DFT results

1. perovskite-phase CaTiO3 with Ga occupying 1 of the Ti sites and F occupying 1 of the O sites in 8 formula units, space group P1, fully optimized lattice, most stable atomic arrangement found: HSE06 on r2SCAN+rVV10 geometries (remark: not checked against measurements) calculated band gap Eg 4.00 eV
2. anatase TiO2 with 4 Ge for Ti in 8 formula units, one quasi-random cell, stress-free, space group P2221: DFT (LDA) (remark: not checked against measurements) calculated band gap Eg 2.18 eV
3. tetragonal P42/nmc ZrO2 with Ce substituting 6.25% of the cations, unstressed, disorder represented by a single Zr30Ce2O64 quasirandom cell: HSE06 on r2SCAN+rVV10 geometries (remark: not checked against measurements) calculated band gap Eg (counting any defect levels) 4.29 eV
4. polar orthorhombic (Pca21) HfO2 with In on 6.25% of the cation sites and Ta on 6.25% of the cation sites, stress-free, one quasi-random Hf28In2Ta2O64 cell: r2SCAN+rVV10 (remark: not checked against measurements) calculated band gap Eg (counting any defect levels) 4.24 eV